Simulation summary

* Li2AuGe (F-43m, no. 216): r2SCAN+rVV10 elongation of the equilibrium shape 1, flatness of the equilibrium shape 1, share of the equilibrium shape on its main form of face 95 %, mean surface energy of the equilibrium shape 0.773 J/m², formation energy of a 5 nm particle -0.386 eV per atom, sphericity of the equilibrium shape 0.87
* Sc3AsTe2 (C2/m, no. 12): r2SCAN+rVV10 elongation of the equilibrium shape 1.01, flatness of the equilibrium shape 1.001, share of the equilibrium shape on its main form of face 67 %, mean surface energy of the equilibrium shape 0.66 J/m², formation energy of a 5 nm particle -1.315 eV per atom
* Tb4CBi2 (I4/mmm, no. 139): r²SCAN elongation of the equilibrium shape 1, flatness of the equilibrium shape 1.682, share of the equilibrium shape on its main form of face 46 %, mean surface energy of the equilibrium shape 0.69 J/m², formation energy of a 5 nm particle -0.657 eV per atom, sphericity of the equilibrium shape 0.84
* CeNiPtGe2 (P21/m, no. 11): r²SCAN elongation of the equilibrium shape 1.02, flatness of the equilibrium shape 1, mean surface energy of the equilibrium shape 1.164 J/m², formation energy of a 5 nm particle -0.674 eV per atom, sphericity of the equilibrium shape 0.94
* CuGe2As3 (Cc, no. 9): r2SCAN+rVV10 elongation of the equilibrium shape 1.01, flatness of the equilibrium shape 1.04, mean surface energy of the equilibrium shape 0.877 J/m², formation energy of a 5 nm particle 0.092 eV per atom, sphericity of the equilibrium shape 0.96
* YNiGe (Pnma): r²SCAN elongation of the equilibrium shape 1.19, flatness of the equilibrium shape 1.12, share of the equilibrium shape on its main form of face 41 %, mean surface energy of the equilibrium shape 1.33 J/m², formation energy of a 5 nm particle -0.639 eV per atom, sphericity of the equilibrium shape 0.92
* MgAg5 (P-62m): r²SCAN elongation of the equilibrium shape 1.01, flatness of the equilibrium shape 1, share of the equilibrium shape on its main form of face 36 %, mean surface energy of the equilibrium shape 0.99 J/m², formation energy of a 5 nm particle 0.054 eV per atom, sphericity of the equilibrium shape 0.96
* Nb2GaC MAX phase: r²SCAN elongation of the equilibrium shape 1.22, flatness of the equilibrium shape 1, share of the equilibrium shape on its main form of face 48 %, mean surface energy of the equilibrium shape 2.25 J/m², formation energy of a 5 nm particle -0.345 eV per atom, sphericity of the equilibrium shape 0.94
* Sc5BSe4 (I4/m, no. 87): r²SCAN elongation of the equilibrium shape 1, flatness of the equilibrium shape 1.107, share of the equilibrium shape on its main form of face 38 %, mean surface energy of the equilibrium shape 0.68 J/m², formation energy of a 5 nm particle -1.512 eV per atom, sphericity of the equilibrium shape 0.85
* Sc3In2Te6 (C2/m, no. 12): r²SCAN elongation of the equilibrium shape 1.04, flatness of the equilibrium shape 2.608, share of the equilibrium shape on its main form of face 52 %, mean surface energy of the equilibrium shape 0.22 J/m², formation energy of a 5 nm particle -1.002 eV per atom, sphericity of the equilibrium shape 0.76
* HfZr (P4/mmm): r²SCAN elongation of the equilibrium shape 1.01, flatness of the equilibrium shape 1, mean surface energy of the equilibrium shape 1.70 J/m², formation energy of a 5 nm particle 0.384 eV per atom, sphericity of the equilibrium shape 0.96, share of the equilibrium shape on {001} 13.4 %
* Ni3(O2)4 (R-3, no. 148): r²SCAN elongation of the equilibrium shape 1, flatness of the equilibrium shape 1.16, mean surface energy of the equilibrium shape 0.83 J/m², formation energy of a 5 nm particle -0.487 eV per atom
* Mn11Pd21 (P4/mmm): r²SCAN elongation of the equilibrium shape 1, flatness of the equilibrium shape 1, mean surface energy of the equilibrium shape 1.596 J/m², formation energy of a 5 nm particle -0.250 eV per atom
* Sc6As5Te (C2/m, no. 12): r²SCAN elongation of the equilibrium shape 1, flatness of the equilibrium shape 1.004, share of the equilibrium shape on its main form of face 67 %, mean surface energy of the equilibrium shape 0.66 J/m², formation energy of a 5 nm particle -1.441 eV per atom, sphericity of the equilibrium shape 0.81
* BaLaO (P4/nmm, no. 129): r²SCAN elongation of the equilibrium shape 1, flatness of the equilibrium shape 1.183, share of the equilibrium shape on its main form of face 50 %, mean surface energy of the equilibrium shape 0.44 J/m², formation energy of a 5 nm particle -1.885 eV per atom, sphericity of the equilibrium shape 0.93
* NiPdGa (Pnma): r2SCAN+rVV10 elongation of the equilibrium shape 1.03, flatness of the equilibrium shape 1.07, share of the equilibrium shape on its main form of face 17 %, mean surface energy of the equilibrium shape 1.962 J/m², formation energy of a 5 nm particle -0.258 eV per atom, sphericity of the equilibrium shape 0.96